Relaxed structures from a DFT study of SiH3SiHSiH3 adsorbed on Si-terminated C54-TiSi2(111) precovered with 3.7 N(CH3)2 per nm²

They can include metastable forms and reference structures, such as a clean host or a free molecule. Learned potentials proposed many of the starting structures, and made any amorphous part.

A slab (C10H37N5Si51Ti24), relaxed in rev-vdW-DF2 with the first 30 atoms held:
127
Lattice="11.8869 0 0 -3.2621 11.4608 0 0 0 25" pbc="T T F"
Si 0.07 2.651 6
Si 6.014 2.651 6
Si 2.945 6.471 6
Si 8.889 6.471 6
Si -0.123 10.292 6
Si 5.82 10.292 6
Si 3.042 1.896 6.934
Si 8.986 1.896 6.934
Si -0.026 5.716 6.934
Si 5.917 5.716 6.934
Si 2.849 9.536 6.934
Si 8.792 9.536 6.934
Ti 5.072 0.384 7.256
Ti 11.016 0.384 7.256
Ti 2.004 4.204 7.256
Ti 7.947 4.204 7.256
Ti -1.065 8.024 7.256
Ti 4.879 8.024 7.256
Ti -0.968 3.448 8.19
Ti 4.975 3.448 8.19
Ti 1.907 7.269 8.19
Ti 7.85 7.269 8.19
Ti -1.162 11.089 8.19
Ti 4.782 11.089 8.19
Si 1.062 1.936 8.512
Si 7.005 1.936 8.512
Si 3.937 5.757 8.512
Si 9.88 5.757 8.512
Si 0.868 9.577 8.512
Si 6.812 9.577 8.512
Si 3.976 1.191 9.44
Si 9.941 1.21 9.452
Si 0.928 5.034 9.458
Si 6.875 5.033 9.451
Si -2.132 8.843 9.46
Si 3.776 8.836 9.455
Si 2.927 3.453 9.691
Si 8.858 3.458 9.725
Si -0.127 7.279 9.741
Si 5.793 7.282 9.712
Si 2.713 11.097 9.726
Si 8.684 11.084 9.745
Si -0.044 2.72 10.523
Si 5.897 2.728 10.545
Si 5.727 10.33 10.532
Si 2.813 6.521 10.594
Si 8.771 6.534 10.565
Si -0.236 10.364 10.665
Ti 7.921 1.149 11.113
Ti 1.968 1.202 11.062
Ti 4.872 5.031 11.102
Ti 7.763 8.821 11.117
Ti -1.087 5.019 11.178
Ti 1.773 8.819 11.159
Ti 1.919 4.234 11.856
Ti -1.12 8.041 11.935
Ti 4.735 7.99 11.91
Ti 4.896 0.387 11.965
Ti 10.949 0.377 11.979
Ti 7.839 4.217 11.963
Si 9.819 2.684 12.13
Si 3.676 10.319 12.15
Si 3.948 2.779 12.162
Si 6.849 6.572 12.218
Si 0.934 6.508 12.25
Si -2.14 10.353 12.281
Si 6.27 2.343 12.867
Si 0.247 2.612 12.868
Si 5.992 10.152 12.878
Si 9.12 6.239 13.047
Si 3.285 6.172 13.166
Si 0.226 9.688 13.466
H 2.112 0.87 13.967
N 0.771 11.406 13.978
N 7.138 3.38 14.063
H 5.526 4.733 14.306
H 8.62 1.883 14.391
C 3.01 0.815 14.595
H 2.659 10.626 14.644
H 3.409 1.838 14.711
H -0.793 5.133 14.69
H 2.175 8.022 14.689
Si 7.73 11.265 14.658
N 9.365 6.333 14.779
C 8.147 2.722 14.919
H 2.036 4.268 14.861
C 6.327 4.276 14.897
N 3.464 5.813 14.873
N 0.276 8.852 15.027
H 8.612 10.1 15.042
C 1.877 11.324 14.968
H 5.6 0.861 15.073
H 7.602 7.43 15.113
H 8.925 3.448 15.198
H 4.893 7.324 15.16
H 6.967 5.066 15.311
C -1.366 5.727 15.419
C 1.479 8.208 15.517
H 2.729 0.438 15.593
C 2.712 4.785 15.561
H 5.875 3.715 15.739
C 8.481 7.067 15.668
H 7.675 2.334 15.841
H 0.905 2.379 15.767
H -0.69 6.485 15.845
C 4.297 6.611 15.75
H -1.509 9.725 15.753
H 4.625 11.149 15.834
H 3.384 4.025 16.009
H 1.251 7.243 16.004
H 1.503 11.017 15.958
H 8.975 7.941 16.12
C -0.579 9.274 16.126
Si 5.974 10.573 16.135
Si -0.168 1.439 16.228
H 10.2 5.054 16.238
H 5.813 9.086 16.198
H 4.99 5.979 16.336
H 1.999 8.842 16.264
H 2.099 5.206 16.383
H 8.132 6.418 16.495
H 3.697 7.189 16.479
H 10.569 2.301 16.655
H -0.846 8.406 16.755
H -0.079 10.002 16.799
H 0.355 0.755 17.459
H 6.307 11.005 17.538

A slab (C10H37N5Si51Ti24), relaxed in rev-vdW-DF2 with the first 30 atoms held:
127
Lattice="11.8869 0 0 -3.2621 11.4608 0 0 0 25" pbc="T T F"
Si 0.07 2.651 6
Si 6.014 2.651 6
Si 2.945 6.471 6
Si 8.889 6.471 6
Si -0.123 10.292 6
Si 5.82 10.292 6
Si 3.042 1.896 6.934
Si 8.986 1.896 6.934
Si -0.026 5.716 6.934
Si 5.917 5.716 6.934
Si 2.849 9.536 6.934
Si 8.792 9.536 6.934
Ti 5.072 0.384 7.256
Ti 11.016 0.384 7.256
Ti 2.004 4.204 7.256
Ti 7.947 4.204 7.256
Ti -1.065 8.024 7.256
Ti 4.879 8.024 7.256
Ti -0.968 3.448 8.19
Ti 4.975 3.448 8.19
Ti 1.907 7.269 8.19
Ti 7.85 7.269 8.19
Ti -1.162 11.089 8.19
Ti 4.782 11.089 8.19
Si 1.062 1.936 8.512
Si 7.005 1.936 8.512
Si 3.937 5.757 8.512
Si 9.88 5.757 8.512
Si 0.868 9.577 8.512
Si 6.812 9.577 8.512
Si 3.978 1.21 9.438
Si 6.868 5.032 9.447
Si 9.937 1.223 9.45
Si 0.931 5.026 9.459
Si -2.134 8.844 9.457
Si 3.78 8.847 9.453
Si 2.936 3.454 9.704
Si 8.865 3.466 9.738
Si -0.128 7.261 9.72
Si 5.789 7.284 9.702
Si 2.716 11.122 9.734
Si 8.681 11.1 9.74
Si -0.024 2.714 10.545
Si 5.749 10.357 10.54
Si 5.937 2.76 10.622
Si 2.806 6.524 10.594
Si 8.762 6.511 10.562
Si -0.266 10.349 10.593
Ti 2.015 1.196 11.109
Ti 7.933 1.166 11.146
Ti 4.858 5.038 11.069
Ti 1.768 8.822 11.133
Ti 7.771 8.813 11.107
Ti -1.083 5.022 11.19
Ti 1.942 4.236 11.876
Ti -1.166 8.007 11.875
Ti 4.748 7.983 11.901
Ti 4.917 0.313 12.031
Ti 10.931 0.373 11.982
Ti 7.826 4.22 11.978
Si 3.715 10.302 12.088
Si 9.837 2.693 12.154
Si 4.039 2.785 12.19
Si 0.917 6.53 12.246
Si 6.85 6.569 12.208
Si -2.132 10.37 12.295
Si 0.278 2.59 12.896
Si 6.031 10.085 12.88
Si 6.248 2.181 13.136
Si 9.118 6.29 13.065
Si 3.247 6.245 13.177
Si 0.137 9.943 13.161
N 7.101 3.505 14.046
H 5.345 4.692 14.224
N 5.599 0.955 14.304
H 7.483 0.019 14.526
H 8.728 2.192 14.517
H 2.242 8.58 14.498
Si 7.856 11.176 14.632
H 3.8 2.039 14.664
H -0.657 5.384 14.709
C 6.225 4.413 14.813
N 9.398 6.424 14.8
N 0.367 9.475 14.85
H 1.901 4.442 14.923
N 3.338 5.982 14.906
H 8.662 9.928 14.888
C 8.165 3.024 14.964
C 6.537 0.13 15.075
H 6.779 5.325 15.072
C 4.485 1.354 15.183
H 8.867 3.845 15.169
H 4.78 7.49 15.175
H 7.62 7.495 15.158
C 1.459 8.621 15.269
H 2.866 10.59 15.257
C -1.314 5.866 15.449
H 3.916 0.466 15.486
H 1.123 7.582 15.451
H 1.631 1.767 15.608
C 2.558 4.989 15.618
H -1.346 10.453 15.58
H 5.891 3.928 15.749
C 8.483 7.092 15.709
C 4.186 6.78 15.772
H 7.727 2.684 15.919
C -0.547 9.788 15.929
Si 0.266 1.327 16.041
H -0.737 6.647 15.975
H 6.753 0.597 16.052
H 4.864 1.852 16.096
H -0.593 2.557 16.111
H 3.212 4.249 16.121
H 5.201 9.704 16.079
H 10.288 5.106 16.204
H 8.971 7.935 16.229
H 1.904 8.998 16.21
H -1.021 8.877 16.34
H 1.925 5.456 16.4
H 4.882 6.145 16.354
Si 6.339 10.628 16.396
H 8.114 6.393 16.486
H 3.591 7.359 16.503
H -0.016 10.282 16.766
H 8.997 0.375 17.055
H 0.405 0.815 17.448
H 7.16 9.935 17.445

A slab (C10H37N5Si51Ti24), relaxed in rev-vdW-DF2 with the first 30 atoms held:
127
Lattice="11.8869 0 0 -3.2621 11.4608 0 0 0 25" pbc="T T F"
Si 0.07 2.651 6
Si 6.014 2.651 6
Si 2.945 6.471 6
Si 8.889 6.471 6
Si -0.123 10.292 6
Si 5.82 10.292 6
Si 3.042 1.896 6.934
Si 8.986 1.896 6.934
Si -0.026 5.716 6.934
Si 5.917 5.716 6.934
Si 2.849 9.536 6.934
Si 8.792 9.536 6.934
Ti 5.072 0.384 7.256
Ti 11.016 0.384 7.256
Ti 2.004 4.204 7.256
Ti 7.947 4.204 7.256
Ti -1.065 8.024 7.256
Ti 4.879 8.024 7.256
Ti -0.968 3.448 8.19
Ti 4.975 3.448 8.19
Ti 1.907 7.269 8.19
Ti 7.85 7.269 8.19
Ti -1.162 11.089 8.19
Ti 4.782 11.089 8.19
Si 1.062 1.936 8.512
Si 7.005 1.936 8.512
Si 3.937 5.757 8.512
Si 9.88 5.757 8.512
Si 0.868 9.577 8.512
Si 6.812 9.577 8.512
Si 3.963 1.204 9.436
Si 9.943 1.217 9.444
Si 6.869 5.044 9.448
Si 0.914 5.047 9.451
Si -2.148 8.844 9.458
Si 3.784 8.836 9.452
Si 2.912 3.487 9.729
Si 8.855 3.466 9.725
Si -0.131 7.273 9.729
Si 5.796 7.287 9.736
Si 2.711 11.094 9.686
Si 8.678 11.088 9.732
Si 5.929 2.731 10.547
Si 5.712 10.316 10.52
Si -0.017 2.727 10.556
Si 8.791 6.53 10.567
Si -0.282 10.328 10.578
Si 2.866 6.563 10.661
Ti 7.936 1.148 11.085
Ti 1.991 1.164 11.126
Ti 1.761 8.842 11.064
Ti 7.746 8.805 11.125
Ti -1.081 5.02 11.19
Ti 4.881 5.018 11.169
Ti 4.921 0.371 11.852
Ti -1.125 8.054 11.898
Ti 10.923 0.377 11.955
Ti 1.888 4.189 12.019
Ti 7.857 4.201 11.98
Ti 4.754 8.038 11.99
Si 3.949 2.701 12.093
Si 9.836 2.69 12.115
Si 3.647 10.357 12.147
Si 6.865 6.545 12.184
Si 0.955 6.572 12.206
Si -2.219 10.333 12.264
Si 6.239 2.332 12.886
Si 0.242 2.486 12.921
Si 5.963 10.212 12.863
Si 9.106 6.321 13.1
Si 3.373 5.887 13.195
Si 0.076 10.264 13.17
N 3.874 7.436 14.035
N 7.249 3.255 14.081
H 1.95 8.349 14.052
H 8.529 1.563 14.258
N 2.674 4.718 14.393
H 4.224 3.276 14.545
H 5.839 4.761 14.457
H 5.796 6.714 14.611
Si 7.804 11.137 14.588
C 2.852 8.29 14.671
H 1.033 6.011 14.78
H 3.256 9.307 14.802
C 8.186 2.418 14.859
H -1.135 4.911 14.869
N 9.26 6.387 14.863
H 8.462 9.813 14.871
N 0.196 10.161 14.914
H 4.85 0.273 15.019
C 6.63 4.223 14.99
C 4.943 7.246 15.042
C 3.409 3.696 15.143
H 7.767 7.837 15.138
H -1.131 8.548 15.069
H 9.068 3.007 15.158
H 7.391 4.941 15.321
C 1.622 5.232 15.282
H 2.73 2.873 15.412
H 5.297 8.233 15.378
H 1.866 1.13 15.598
H 0.947 4.409 15.565
C 10.207 5.555 15.575
C 8.446 7.213 15.732
H 2.582 7.893 15.667
C -0.495 9.173 15.714
C 1.061 11.033 15.687
H 7.686 2.037 15.767
H 4.666 10.793 15.765
H 6.201 3.72 15.875
H 4.567 6.694 15.926
Si 0.454 0.994 16.065
H 3.83 4.118 16.076
H -0.947 6.163 16.141
H 2.06 5.65 16.209
H 0.221 8.51 16.243
Si 6.082 10.927 16.248
H -0.105 2.376 16.252
H 9.69 4.903 16.309
H 1.821 10.457 16.25
H 3.741 0.162 16.421
H 7.842 6.596 16.43
H 9.065 7.885 16.355
H -1.133 9.65 16.483
H 6.357 9.717 17.096
H 9.341 0.644 17.182
H 0.499 0.364 17.43

A slab (C10H37N5Si51Ti24), relaxed in rev-vdW-DF2 with the first 30 atoms held:
127
Lattice="11.8869 0 0 -3.2621 11.4608 0 0 0 25" pbc="T T F"
Si 0.07 2.651 6
Si 6.014 2.651 6
Si 2.945 6.471 6
Si 8.889 6.471 6
Si -0.123 10.292 6
Si 5.82 10.292 6
Si 3.042 1.896 6.934
Si 8.986 1.896 6.934
Si -0.026 5.716 6.934
Si 5.917 5.716 6.934
Si 2.849 9.536 6.934
Si 8.792 9.536 6.934
Ti 5.072 0.384 7.256
Ti 11.016 0.384 7.256
Ti 2.004 4.204 7.256
Ti 7.947 4.204 7.256
Ti -1.065 8.024 7.256
Ti 4.879 8.024 7.256
Ti -0.968 3.448 8.19
Ti 4.975 3.448 8.19
Ti 1.907 7.269 8.19
Ti 7.85 7.269 8.19
Ti -1.162 11.089 8.19
Ti 4.782 11.089 8.19
Si 1.062 1.936 8.512
Si 7.005 1.936 8.512
Si 3.937 5.757 8.512
Si 9.88 5.757 8.512
Si 0.868 9.577 8.512
Si 6.812 9.577 8.512
Si 3.98 1.21 9.441
Si 0.911 5.022 9.449
Si -2.153 8.842 9.45
Si 9.926 1.197 9.451
Si 6.874 5.032 9.454
Si 3.795 8.839 9.453
Si 8.879 3.446 9.731
Si 2.919 3.463 9.724
Si -0.142 7.278 9.717
Si 5.794 7.273 9.73
Si 2.726 11.096 9.711
Si 8.678 11.099 9.755
Si 5.699 10.338 10.523
Si -0.026 2.732 10.597
Si 5.907 2.703 10.558
Si 2.824 6.544 10.559
Si 8.785 6.521 10.581
Si -0.264 10.326 10.578
Ti 2.011 1.184 11.143
Ti -1.079 5.016 11.134
Ti 4.864 4.999 11.087
Ti 1.789 8.836 11.119
Ti 7.731 8.803 11.097
Ti 7.946 1.184 11.189
Ti 4.893 0.378 11.86
Ti 7.875 4.214 11.904
Ti -1.184 8.02 11.89
Ti 10.969 0.369 12.035
Ti 1.9 4.226 11.971
Ti 4.792 8.049 11.985
Si 4.003 2.721 12.189
Si 9.919 2.733 12.224
Si 6.844 6.514 12.162
Si 0.878 6.585 12.21
Si -2.173 10.318 12.246
Si 3.635 10.377 12.199
Si 3.239 6.168 12.887
Si 5.944 10.235 12.867
Si 0.4 2.353 12.974
Si 6.256 2.398 13.064
Si 0.149 10.105 13.146
Si 9.097 6.402 13.208
N 1.099 3.617 14.087
N 4.086 7.23 14.079
H -0.713 4.73 14.172
H 2.402 8.505 14.303
H 5.628 5.799 14.423
H 8.242 1.164 14.632
H 2.877 2.56 14.589
H 8.64 3.968 14.56
H 8.312 9.259 14.585
Si 7.819 10.679 14.579
N 6.458 2.262 14.808
C 0.155 4.498 14.798
N 9.011 6.011 14.926
C 5.109 6.611 14.95
C 3.24 8.117 14.894
N 0.459 9.874 14.854
H 4.98 0.09 14.955
C 2.225 3.341 14.996
H -0.633 8.095 14.984
H 2.811 4.269 15.119
H 0.656 5.448 15.055
H 5.855 7.368 15.245
H 2.021 0.579 15.322
H 4.857 3.534 15.264
H 3.838 8.963 15.26
C 7.545 1.52 15.409
C 8.606 4.701 15.383
C -0.113 8.807 15.642
C 1.272 10.794 15.621
H -0.188 4.012 15.729
H 9.23 7.971 15.667
C 5.536 2.835 15.768
H 7.579 4.713 15.796
H 2.843 7.567 15.768
H 4.636 6.203 15.864
Si 0.703 0.349 15.979
H 7.166 0.639 15.96
H 1.861 3.023 15.988
C 9.063 6.953 16.029
H 8.112 2.14 16.129
H 2.093 10.266 16.144
H 9.283 4.337 16.182
H 0.674 8.251 16.19
H 0.104 1.678 16.328
H 4.93 2.061 16.278
H 4.976 10.056 16.329
H -0.83 9.188 16.395
H 0.672 11.316 16.393
Si 6.405 10.461 16.496
H 6.082 3.393 16.552
H 8.106 6.951 16.588
H 9.864 6.691 16.749
H 9.641 0.266 17.303
H -2.316 11.099 17.282
H 7.04 9.408 17.357

A slab (C10H30N5Si48Ti24), relaxed in rev-vdW-DF2 with the first 30 atoms held:
117
Lattice="11.8869 0 0 -3.2621 11.4608 0 0 0 25" pbc="T T F"
Si 0.07 2.651 6
Si 6.014 2.651 6
Si 2.945 6.471 6
Si 8.889 6.471 6
Si -0.123 10.292 6
Si 5.82 10.292 6
Si 3.042 1.896 6.934
Si 8.986 1.896 6.934
Si -0.026 5.716 6.934
Si 5.917 5.716 6.934
Si 2.849 9.536 6.934
Si 8.792 9.536 6.934
Ti 5.072 0.384 7.256
Ti 11.016 0.384 7.256
Ti 2.004 4.204 7.256
Ti 7.947 4.204 7.256
Ti -1.065 8.024 7.256
Ti 4.879 8.024 7.256
Ti -0.968 3.448 8.19
Ti 4.975 3.448 8.19
Ti 1.907 7.269 8.19
Ti 7.85 7.269 8.19
Ti -1.162 11.089 8.19
Ti 4.782 11.089 8.19
Si 1.062 1.936 8.512
Si 7.005 1.936 8.512
Si 3.937 5.757 8.512
Si 9.88 5.757 8.512
Si 0.868 9.577 8.512
Si 6.812 9.577 8.512
Si 3.988 1.198 9.439
Si -2.159 8.838 9.441
Si 9.952 1.211 9.458
Si 0.914 5.041 9.463
Si 6.885 5.034 9.46
Si 3.795 8.851 9.455
Si 2.914 3.451 9.693
Si 8.863 3.453 9.74
Si -0.146 7.298 9.749
Si 5.807 7.28 9.718
Si 2.721 11.094 9.727
Si 8.685 11.089 9.717
Si -0.049 2.714 10.55
Si 5.905 2.734 10.54
Si 2.84 6.532 10.571
Si 8.77 6.515 10.607
Si 5.739 10.327 10.559
Si -0.226 10.373 10.619
Ti 1.983 1.192 11.05
Ti 7.931 1.158 11.097
Ti 4.875 5.025 11.114
Ti 1.794 8.829 11.139
Ti 7.782 8.821 11.127
Ti -1.086 5.012 11.204
Ti 10.942 0.393 11.903
Ti 1.927 4.227 11.875
Ti 4.746 8.011 11.896
Ti 4.93 0.384 11.966
Ti 7.829 4.211 11.985
Ti -1.171 7.948 12.042
Si 9.825 2.689 12.167
Si 3.943 2.755 12.155
Si 0.946 6.509 12.168
Si 6.837 6.568 12.241
Si 3.692 10.323 12.16
Si -2.095 10.404 12.221
Si 6.257 2.316 12.853
Si 0.269 2.57 12.907
Si 6.014 10.168 12.93
Si 3.274 6.205 13.129
Si 0.123 9.913 13.146
Si 9.049 6.275 13.224
H 2.328 0.998 14.135
N 7.081 3.288 14.11
N 0.861 11.317 14.07
N -0.331 8.644 14.347
H 8.481 1.699 14.378
H 5.526 4.712 14.366
H 1.646 7.889 14.468
H 2.568 10.158 14.627
C 3.218 0.805 14.747
H -2.208 9.534 14.825
H 3.738 1.766 14.911
C 8.033 2.525 14.947
N 3.401 6.017 14.87
C 6.225 4.118 14.969
H 2.079 4.382 14.95
N 9 6.21 15.005
C 0.715 7.885 15.047
C 1.925 10.951 15.031
H 7.18 7.256 15.125
H 4.69 7.664 15.073
H 5.821 0.371 15.232
H -1.171 5.001 15.155
H 0.413 6.838 15.197
H 8.84 3.184 15.296
C -1.352 9.056 15.323
H 6.855 4.792 15.557
C 2.685 5.008 15.624
H 2.897 0.408 15.727
H 5.644 3.484 15.668
C 4.147 6.94 15.701
H 7.511 2.103 15.827
C 9.995 5.525 15.804
C 7.991 6.907 15.781
H -1.708 8.174 15.861
H 0.92 8.332 16.038
H 1.487 10.612 15.989
H -0.932 9.759 16.067
H 3.384 4.344 16.172
H 4.884 6.409 16.335
H 8.389 7.79 16.318
H 2.008 5.465 16.375
H 3.478 7.509 16.38
H 9.521 4.776 16.47
H -1.326 6.213 16.464
H 7.556 6.247 16.556
